Calculated properties

AbA–BcB–CaC–BcB–CaC–BcB-stacked 6-layer MoS₂ slab, sites lettered from the bottom, anions in capitals by optB86b-vdW (remark: not checked against measurements) → average electrostatic potential at the atoms of layer 2 relative to those of layer 1 (layers numbered from the bottom) -50.2 mV, average electrostatic potential at the atoms of layer 3 relative to those of layer 2 (layers numbered from the bottom) -57.7 mV, average electrostatic potential at the atoms of layer 4 relative to those of layer 3 (layers numbered from the bottom) 56.7 mV, average electrostatic potential at the atoms of layer 5 relative to those of layer 4 (layers numbered from the bottom) -56.7 mV, average electrostatic potential at the atoms of layer 6 relative to those of layer 5 (layers numbered from the bottom) 48.6 mV
4-layer GaSe stack with AbbA BaaB AbbA BaaB stacking, sites lettered from the bottom, anions in capitals by optB86b-vdW (remark: not checked against measurements) → average electrostatic potential at the atoms of layer 2 relative to those of layer 1 (layers numbered from the bottom) 10.9 mV, average electrostatic potential at the atoms of layer 3 relative to those of layer 2 (layers numbered from the bottom) 0.0 mV, average electrostatic potential at the atoms of layer 4 relative to those of layer 3 (layers numbered from the bottom) -10.9 mV
a 6-layer stack of WSe2 in AbA CaC AbA CaC AbA BcB stacking, sites lettered from the bottom, anions in capitals by optB86b-vdW (remark: not checked against measurements) → average electrostatic potential at the atoms of layer 2 relative to those of layer 1 (layers numbered from the bottom) 57.6 mV, average electrostatic potential at the atoms of layer 3 relative to those of layer 2 (layers numbered from the bottom) -47.8 mV, average electrostatic potential at the atoms of layer 4 relative to those of layer 3 (layers numbered from the bottom) 47.9 mV, average electrostatic potential at the atoms of layer 5 relative to those of layer 4 (layers numbered from the bottom) -49.9 mV, average electrostatic potential at the atoms of layer 6 relative to those of layer 5 (layers numbered from the bottom) -58.8 mV
6-layer stack of BN in Ab Bc Ca Bc Ab Bc stacking, sites lettered from the bottom, anions in capitals by rev-vdW-DF2 (remark: not checked against measurements) → average electrostatic potential at the atoms of layer 2 relative to those of layer 1 (layers numbered from the bottom) 163.0 mV, average electrostatic potential at the atoms of layer 3 relative to those of layer 2 (layers numbered from the bottom) 137.4 mV, average electrostatic potential at the atoms of layer 4 relative to those of layer 3 (layers numbered from the bottom) -136.0 mV, average electrostatic potential at the atoms of layer 5 relative to those of layer 4 (layers numbered from the bottom) -138.1 mV, average electrostatic potential at the atoms of layer 6 relative to those of layer 5 (layers numbered from the bottom) 103.0 mV
GaS multilayer of 4 layers with stacking sequence AbbA, CaaC, AccA, CaaC, sites lettered from the bottom, anions in capitals by HSE06 on r2SCAN+rVV10 geometries (remark: not checked against measurements) → average electrostatic potential at the atoms of layer 2 relative to those of layer 1 (layers numbered from the bottom) 14.1 mV, average electrostatic potential at the atoms of layer 3 relative to those of layer 2 (layers numbered from the bottom) 0.1 mV, average electrostatic potential at the atoms of layer 4 relative to those of layer 3 (layers numbered from the bottom) -7.4 mV
5-layer MoSe₂ in the AbA/BcB/AbA/BcB/CaC stacking order, sites lettered from the bottom, anions in capitals by r2SCAN+rVV10 (remark: not checked against measurements) → average electrostatic potential at the atoms of layer 2 relative to those of layer 1 (layers numbered from the bottom) -38.4 mV, net electron transfer from layer 1 to the overlying layer 2 1.42 ×10¹² cm⁻², average electrostatic potential at the atoms of layer 3 relative to those of layer 2 (layers numbered from the bottom) 46.3 mV, net electron transfer from layer 2 to the overlying layer 3 -1.54 ×10¹² cm⁻², average electrostatic potential at the atoms of layer 4 relative to those of layer 3 (layers numbered from the bottom) -48.3 mV, net electron transfer from layer 3 to the overlying layer 4 1.54 ×10¹² cm⁻²
3-layer stack of α-In2Se3-type In2S3 (fourfold side up) in AcBbA BaCcB CbAaC stacking, sites lettered from the bottom, anions in capitals by rev-vdW-DF2 (remark: not checked against measurements; rough, as the gap is nearly or fully closed) → average electrostatic potential at the atoms of layer 2 relative to those of layer 1 (layers numbered from the bottom) 712.1 mV, average electrostatic potential at the atoms of layer 3 relative to those of layer 2 (layers numbered from the bottom) 742.1 mV
6L WS₂ (AbA/BcB/CaC/AbA/CaC/AbA), sites lettered from the bottom, anions in capitals by optB86b-vdW (remark: not checked against measurements) → average electrostatic potential at the atoms of layer 2 relative to those of layer 1 (layers numbered from the bottom) -49.6 mV, average electrostatic potential at the atoms of layer 3 relative to those of layer 2 (layers numbered from the bottom) -57.5 mV, average electrostatic potential at the atoms of layer 4 relative to those of layer 3 (layers numbered from the bottom) -56.9 mV, average electrostatic potential at the atoms of layer 5 relative to those of layer 4 (layers numbered from the bottom) 56.3 mV, average electrostatic potential at the atoms of layer 6 relative to those of layer 5 (layers numbered from the bottom) -63.9 mV